Simulation summary

formula & symmetry & system & functional & result \\
\hline
rocksaline MoMgN$_2$ & - & ε$_{biax}$ = +1.5% in the (10$\bar{1}$0) plane & rev-vdW-DF2 & strain-induced change in total energy 7.319 meV atom⁻¹; mean in-plane stress σ$_∥$ (positive = tensile) 8.059 GPa \\
PbGe4SiN8 & R3m & - & r2SCAN & density 7.208 g/cm^3; average nearest-neighbor distance 1.912 Å; unit cell dimension a 5.893 Å; cell length c 14.66 Å; ⟨d$_{NN}$⟩ (Pb site, 6-fold coordination) 2.175 Å \\
YScAs$_2$ (yttrium scandium arsenide) & R$\bar{3}$m, No. 166 & - & WC & DOS within ~0.2 eV of E$_F$ 0.134 states/eV per atom \\
HgAg2SiS4 & I-42m & - & PBEsol & conduction-band effective mass 0.13 m_0 \\